DFT results

r²SCAN run on rutile GeO2:Nb (P42/mnm) with Nb_Ge on 4.17% of Ge sites, 1.5×10²¹ cm⁻³, periodic array of neutral dopants, at the undoped r2SCAN lattice, no spin-orbit coupling (remark: not checked against measurements) finished: mean energy of the second-lowest majority-spin Nb d level in the conduction band above the valence band edge = 4.23 eV, lowest energy of the second-lowest majority-spin Nb d-like level lying in the conduction band, measured from the valence-band maximum = 4.21 eV, upper band edge of the 2nd-lowest Nb d level (majority spin) in the CB above the VB edge = 4.27 eV, niobium (Nb) d level filling, second-lowest majority-spin level in the conduction band = 0.0 %, percentage of the second-lowest majority-spin Nb d level in the conduction band residing on the Nb atom = 76 %